## melt-quenched amorphous InGaZnO4 (quench rate 3 K/ps), O atom (bonded to 2 Ga and 1 Zn at 1.82 to 1.95 Å), pristine, quenched model 5
LAK on r²SCAN geometries results
remark: such values missed their lab check; a learned potential made the glass
quadrupole coupling C_Q of ¹⁷O: 4.64 MHz